Si<sub>2</sub>CSn (No. 42), under biaxial strain of +3% in the (010) plane, other dimensions fixed; BEEF-vdW (remark: without LO-TO splitting); maximum zone-center phonon frequency (no LO-TO splitting): 637 cm-1